Task: estimate the DFT-PBE result for tetragonal SnSi2Ge3(1 0 0) (#119) (6.1 Å film, hydrogen-capped).
Answer: surface energy γ relative to the bulk crystal and gas-phase H2 0.266 J m-2

Task: estimate the PBE+D3 result for rhombohedral Sn2GeSi(11-20) (#160) (6.4 Å film, hydrogen-capped).
Answer: surface energy γ relative to the bulk crystal and gas-phase H2 0.433 J m-2

Q: What does DFT (LDA) give for zinc blende SnGe(1 1 0) (8.6 Å film, hydrogen-capped) (remark: doubtful: it includes the strain energy of another functional's geometry)?
A: The surface energy γ relative to the bulk crystal and gas-phase H2 is 0.371 J m-2.

Task: estimate the DFT-PBE result for the (001) surface of GeSi4 (C2/m) (8.3 Å film, hydrogen-capped).
Answer: surface energy γ relative to the bulk crystal and gas-phase H2 0.395 J m-2

Task: estimate the PET-MAD-S 1.6+D3(BJ) (machine-learned potential) result for beta-silicon carbide(1 1 0) (6.2 Å film, hydrogen-capped).
Answer: surface energy γ relative to the bulk crystal and gas-phase H2 0.264 J m-2

Task: estimate the DFT (LDA) result for the (11-20) surface of SnGe2 (P-3m1) (4.3 Å film, hydrogen-capped) (remark: doubtful: it includes the strain energy of another functional's geometry).
Answer: surface energy γ relative to the bulk crystal and gas-phase H2 0.192 J m-2

Task: estimate the PET-OMat-S (machine-learned potential) result for the (111) surface of diamond cubic Si (Fd-3m) (6.3 Å film, hydrogen-capped).
Answer: surface energy γ relative to the bulk crystal and gas-phase H2 0.060 J m-2

Task: estimate the DFT-r2SCAN result for the (001) surface of GeSi3 (P2/m) (13.4 Å film, hydrogen-capped) (remark: doubtful: it includes the strain energy of another functional's geometry).
Answer: surface energy γ relative to the bulk crystal and gas-phase H2 0.246 J m-2

Q: What does DFT-PBE give for hexagonal-diamond germanium(11-20) (#194) (6.1 Å film, hydrogen-capped)?
A: The surface energy γ relative to the bulk crystal and gas-phase H2 is 0.321 J m-2.

Task: estimate the r²SCAN+rVV10 result for the (11-20) surface of SnSi2 (P3m1) (4.1 Å film, hydrogen-capped).
Answer: surface energy γ relative to the bulk crystal and gas-phase H2 0.265 J m-2

Q: What does PET-OMat-S (machine-learned potential) give for a (10-10)-oriented surface of lonsdaleite (carbon) (13.1 Å film, hydrogen-capped)?
A: The surface energy γ relative to the bulk crystal and gas-phase H2 is -0.870 J m-2.

Task: estimate the PET-OMat-S (machine-learned potential) result for the (11-20) surface of SiGe3 (P3m1) (6.0 Å film, hydrogen-capped).
Answer: surface energy γ relative to the bulk crystal and gas-phase H2 0.201 J m-2

Task: estimate the SevenNet-0 (machine-learned potential) result for the (11-20) surface of SnSi3 (P3m1) (4.1 Å film, hydrogen-capped).
Answer: surface energy γ relative to the bulk crystal and gas-phase H2 0.049 J m-2

Task: estimate the revPBE result for the (11-20) surface of SnSi5 (P3m1) (6.0 Å film, hydrogen-capped) (remark: doubtful: it includes the strain energy of another functional's geometry).
Answer: surface energy γ relative to the bulk crystal and gas-phase H2 -0.006 J m-2

Q: What does PET-OMAD-S (machine-learned potential) give for monoclinic SnGeSi(1 0 0) (#12) (6.2 Å film, hydrogen-capped)?
A: The surface energy γ relative to the bulk crystal and gas-phase H2 is 0.417 J m-2.

Q: What does DFT-PBE give for hexagonal SiGe(0001) (#187) (6.5 Å film, hydrogen-capped) (remark: doubtful: it includes the strain energy of another functional's geometry)?
A: The surface energy γ relative to the bulk crystal and gas-phase H2 is 0.256 J m-2.